Formula  Symmetry  System  Theory  Remark  Result
atomic B adsorbed on Si-terminated C54-TiSi2(111)  -  -  RPBE//rev-vdW-DF2  the same calculation in rev-vdW-DF2 missed its lab check; the surface itself rearranges  formation energy referenced to gas-phase BH3 and H2 -0.47 eV
the first intermediate in the aqueous cleavage of the Si-O bond of Si(OH)3-OGa(OH)2(H2O) (a cluster model of a silicate of Ga) by HF2⁻  -  3 further explicit waters, etchant at 1 mol/L, associative path; at this point: adduct  B3LYP-D4/C-PCM  -  Si–O distance to the leaving group 1.638 Å; Si-F bond length (entering group) 1.841 Å; ∠(new ligand–central atom–leaving group) 90 °
β-Si3N4(0001) with 6.0 OH/nm² and 6.0 NH/nm²  -  tricarbonyl(trimethylenemethane)ruthenium adsorbed, surface cell area 1.50 nm²  ωB97M-V//r2SCAN+rVV10  not checked against measurements; the slab has a lower form  molecular E_ads, negative for exothermic adsorption -0.71 eV
Ge (germanium)  -  N–Al complex (N(Ge)–Al(Ge)), at the measured lattice, charge 0, atom: N with 1 Al at 2.01 Å and 3 Ge at 2.11 to 2.12 Å, part of the defect  r2SCAN ΔSCF  such values missed their lab check; one k-point can split like atoms by about 0.3 eV; less sure, as charge may have moved towards the hole  N 1s core-level binding energy shift relative to substitutional N on the Ge site in charge state -1 1.29 eV; final-state screening term in ΔE_B(N 1s) relative to N_Ge(q = -1) -0.18 eV
initially bare TiN(100), after adsorbing 5.6 Cl per nm²  -  removal of one surface atom as TiCl(g), 0.71 nm² cell  RPBE//r2SCAN+rVV10  not checked against measurements; an upper bound  energy required for removal at the least strongly held site found, any ligands being taken from the surface 6.43 eV
tetragonal P42/nmc HfO2 with Ti substituting 6.25% of the cations  -  lattice-matched to the polar phase's (111) plane under +1% biaxial strain, own minimum-energy orientation, cation disorder from a single Hf30Ti2O64 SQS  r2SCAN+rVV10  the tetragonal cell is distorted, and is tetragonal only on average  Born effective charge Z* of Ti (average) 5.19 e; Born effective charge Z* of Hf (average) 5.26 e; Born effective charge Z* of O (average) -2.63 e
bare Ru(0001) surface  -  bis(ethylcyclopentadienyl)ruthenium adsorbed on a full inhibitor layer of 1,3-dimethylimidazol-2-ylidene (bound by IMe → C5H7N2* + ½ H2; 3.8 per nm²), surface cell area 1.57 nm²  rev-vdW-DF2//r2SCAN+rVV10  not checked against measurements  molecular E_ads, negative for exothermic adsorption -0.59 eV
Ni4 cluster on Cu(111)  -  minimum-energy piled-up or vertical arrangement  r2SCAN+rVV10  -  shortest Ni-Ni internuclear distance in the cluster 2.27 Å; d_min(Cu_surf) 2.40 Å; total Bader charge of the cluster 0.18 e; net spin magnetisation of the cluster by Hirshfeld partitioning 3.7 Bohr magnetons; energy to detach the cluster from the support with its shape held frozen (positive if bound) 7.01 eV
pristine Mo(110)  -  Cl atom (in Cl4Ta; bonded to Ta, and to 2 Mo of the surface; one of 2 alike) of the adsorbed product of the step TaCl5 → TaCl4* + Cl*, coverage 0.89 × 10¹⁴ cm⁻²  RPBE ΔSCF on r2SCAN+rVV10 geometries  its lab check passed, but had no case like this; the product may have lower forms  Cl 2p3/2 binding energy (referenced to the Fermi level, calibrated to one measured line) 199.24 eV
polar orthorhombic HfO2 (space group 29) with cation-site Ca at 3.12% and compensating O vacancies on 1.56% of the O sublattice  -  cell relaxed to zero stress, single Hf31CaO63 SQS, all units switched together via the tetragonal structure  HSE06 on r2SCAN+rVV10 geometries  -  calculated band gap E_g (at the transition state) 5.8 eV
splitting of an adsorbed O2 molecule into 2 O adatoms on O-precovered Rh(111), initial O coverage 11.9 nm⁻²  -  supercell area of 1.01 nm²  harmonic transition-state theory on RPBE//rev-vdW-DF2  any barrier to entering the layer is left out  log10(s_r) at 300 °C, with s_r the reactive sticking coefficient without blocking by the layer -13.0
α-quartz silicon dioxide  P3221  interstitial Fe atom (Fe(i)), spin-polarized, total moment 3 μB at charge state +1 and 4 μB at charge state 0, not the lowest-energy structure but a metastable one at charge state +1  r²SCAN  the spin is unsure; one vibration describes it poorly; such barriers missed their lab check, and real ones can be far lower  classical hole capture barrier at charge 0 from the configuration coordinate diagram 1.79 eV
Pb2ZrTiO6  R3m  interstitial Al  HSE06  a lower state may be missing; a charge may not be stable; this method missed its lab check on levels  E_ZPL (hole capture, initial charge +2) 3.27 eV; Franck–Condon shift for hole capture at charge +2 0.95 eV; mean phonon energy ħω for hole capture at q = +2 81 meV; Huang–Rhys factor S (lower bound, hole capture, q = +2) 11.7; classical barrier for nonradiative hole capture in charge state +2 1.42 eV; emission maximum assuming radiative hole capture by a center of charge +2 2.32 eV
gas-phase reaction AlCl2(Me-amd) → AlCl2 + Me-amd  -  Me-amd: N,N'-dimethylacetamidinato  r2SCAN-D4//PBE0-D3(BJ)  not checked against measurements  ΔH_diss(298 K) of the bond 489.0 kJ mol⁻¹
Ir  Fm-3m  free-standing 0.68 nm thick (110) film, 5 atomic layers, with 9.5 O atoms/nm² adsorbed in an ordered layer on the top face, 300 K, current along [001]  PBEsol + non-self-consistent spin-orbit coupling on rescaled r2SCAN geometries  not checked against measurements  conductance per unit width in the ballistic limit 6.94 G₀/nm; specific ballistic conductance G_b/A 0.793 ×10¹⁵ S/m²; per-area ballistic conductance ratio (G/A)/(G/A)_bulk 0.407; relative conductivity σ/σ_bulk (constant-τ approximation, same τ for both) 0.149
polar orthorhombic (Pca21) ZrO2 with Si on 6.25% of the cation sites  -  stress-free, one quasi-random Zr30Si2O64 cell, uniform polarization reversal with the polar and spacer layers swapping roles  LDA  not checked against measurements  polarization switching barrier 12.1 meV per formula unit; energy of the polarization-reversed state with respect to the starting state, for a fixed dopant arrangement 0.0 meV per formula unit; P_s = ΔP/2 along the c axis 43.5 μC/cm²
H interstitial in amorphous In-Ga-Zn-O (In:Ga:Zn = 1:1:4)  -  simulation cell of 156 atoms, sample ID 3  HSE06 (relaxed in HSE06)  a learned potential made the glass; the activation energy is too high, to judge by measurements  long-range migration enthalpy E_m from the ground-state site, q = +1 1.22 eV
BN  F-43m  C on B's site, charge 0, spin 1/2, about C3v symmetry, nucleus: N with 4 B at 1.55 to 1.57 Å, 2.95 Å from the atom with the most spin, mean of 3 alike  HSE06  this charge is never the stable one  smallest-magnitude principal value of the ¹⁴N hyperfine tensor 2.73 MHz; ¹⁴N A-tensor eigenvalue of intermediate magnitude 2.80 MHz; ¹⁴N HFC tensor principal value of greatest magnitude 3.23 MHz; core-polarization contribution to the ¹⁴N isotropic hyperfine coupling constant 0.09 MHz
clean In2O3(111), bixbyite (D5_3) structure  -  reaction InCl3(NH3)* + 3 H* (on O) → In vacancy holding 3 H + InCl3(NH3)(g) at a top In atom (originally bonded to 5 O), 1.78 nm² supercell  rev-vdW-DF2//r2SCAN+rVV10  not checked against measurements; a state may be metastable; the last uptake includes an O atom's return to its site  desorption energy of the volatile etch product 2.49 eV
Ga(CH3)3 + AlH(CH3)2 → GaH(CH3)2 + Al(CH3)3 (gas-phase ligand exchange)  -  -  collision-limit rate theory on ωB97M-V//ωB97X-D3(BJ)  not checked against measurements; no saddle was found, and the real rate may be far lower  upper limit to log10 of the reaction efficiency k/k_coll at 400 °C (high-pressure limit) -0.1
monoclinic hafnium dioxide  P21/c  substitutional Co on the Hf site (Co(Hf)), spin-polarized, total moment 3 μB at charge state +2 and 2 μB at charge state +1, not the lowest-energy structure but a metastable one at charge state +2  HSE06  the same atoms are lower as another defect; the spin is unsure; the host itself traps this carrier about as well  E(+/2+) - E_VBM 0.16 eV; E_CBM - E(+/2+) 5.56 eV
Cl atom elimination from PdOCl upon gas-phase electron capture to leave the PdO⁻ anion  -  -  PBE0-D3(BJ)//ωB97X-D3(BJ)  not checked against measurements  thermochemical threshold at 0 K 1.57 eV
the gas-phase abstraction MoO2Br2 + SiH3 → MoO2Br + SiH3Br  -  -  ωB97X-D3(BJ)  -  first reactant's reacting Mo–Br bond length 2.38 Å; Mayer bond order (MBO) of the reactive Mo–Br bond in the first reactant 1.03; Hirshfeld charge of Mo in the first reactant 0.83 e
gaseous GaH3(py)  -  name: trihydrido(pyridine)gallium  PBE0-D3(BJ)//ωB97X-D3(BJ)  not checked against measurements  vertical ionisation energy (VIE) 9.26 eV; ionization energy (adiabatic) 8.27 eV; electron affinity at the fixed neutral geometry 0.28 eV; electron affinity E(optimized neutral) − E(optimized anion) 0.68 eV; anion vertical detachment energy 0.92 eV
gaseous HfF4  -  name: hafnium tetrafluoride  ωB97M-V without VV10//ωB97X-D3(BJ)  -  μ 0.01 D
amorphous InGaZnO4  -  Zn atom (bonded to 3 O; to 4 O without the defect; 2.71 Å from the defect) at interstitial H (charge -1; as a hydroxyl; nearest metals Ga at 2.5 Å, Ga at 2.7 Å, In at 2.7 Å, Zn at 2.7 Å and Ga at 2.8 Å)  HSE06 on r2SCAN geometries  such values missed their lab check; a learned potential made the glass; it may ionize in a larger cell; metals trap two of the electrons, and in HSE06 such forms are almost never as stable as charge +1; includes a lasting rearrangement of the glass  electric quadrupole interaction constant C_Q(⁶⁷Zn) 52.6 MHz
gas-phase reaction ZrCp2Br2 → ZrCp2Br + Br  -  -  ωB97M-V//PBE0-D3(BJ)  not checked against measurements  ΔH_diss(298 K) of the bond 349.2 kJ mol⁻¹; Gibbs free energy of reaction at 298 K and 1 bar 306 kJ mol⁻¹; Gibbs free energy of reaction at 500 K and 1 bar 276 kJ mol⁻¹; Gibbs free energy of reaction at 700 K and 1 bar 247 kJ mol⁻¹
Pca2_1 Hf0.5Zr0.5O2:Nb with 12.5% Nb and 3.12% charge-compensating vacancies, both on the cation sublattice  -  zero stress, one Zr14Hf13Nb4O64 special quasirandom structure (SQS)  r²SCAN  -  average clamped static dielectric constant 26.3; static dielectric constant along the long a axis at fixed strain 22.6; static relative permittivity ε_r along the b axis at constant strain 26.9; static dielectric constant along the polar c axis at fixed strain 29.4
amorphous Al2O3 film surface with an areal OH density of 7.2/nm²  -  acetic acid adsorbed, 10 Pa gas pressure, 1.11 nm² cell  transition-state theory on rev-vdW-DF2//r2SCAN+rVV10  not checked against measurements; includes a surface proton's move; one patch of a glass that a learned potential made; the slab has a lower form  log10 of the equilibrium site occupancy (fraction of sites) by the intact molecule at 250 °C, neglecting reactions -1.7
amorphous form of Ga2O3  -  H atom (no metal; nearest O at 2.38 and 2.60 Å) with the most spin in its sphere at interstitial H (charge 0; as unbonded H; nearest metals Ga at 2.6 Å, Ga at 2.9 Å, Ga at 2.9 Å, Ga at 2.9 Å and Ga at 3.0 Å)  r²SCAN  a learned potential made the glass; the structure isn't a minimum in HSE06; this form is never the stable one in HSE06  s contribution to the local spin moment in the PAW sphere 0.360 electrons
amidinate ligand loss Al(Me-amd)(C2H5)* → Al(C2H5)* + Me-amd* on mixed Al/Rh-terminated RhAl(110)  -  Me-amd: N,N'-dimethylacetamidinate  optB88-vdW//rev-vdW-DF2  this method puts whole depositions too far uphill  reaction energy E_rxn, non-interacting separate adsorbates 0.30 eV
4H-silicon carbide  -  Si–C complex (Si(C)–C(Si)), 4H polytype, charge 0, Cs symmetry, local vibrational mode: the 3rd highest of 4, in a phonon gap  r²SCAN  its lab check passed, but had no case like this  ν_harm 707 cm^-1; vibrational frequency in the harmonic approximation with the defect's C labelled as ¹³C rather than ¹²C 704 cm^-1